Simulation summary

the intermediate in the aqueous cleavage of the Ge-O bond of Ge(OH)3-OGe(OH)3 (a cluster model of GeO2) by Cl⁻, 3 further explicit waters, etchant at 1 mol/L, associative path; at this point: adduct; B3LYP-D4/C-PCM; distance between the central Ge and the leaving O 1.838 angstrom; new Ge–Cl bond length 2.527 angstrom; ∠(new ligand–central atom–leaving group) 179 °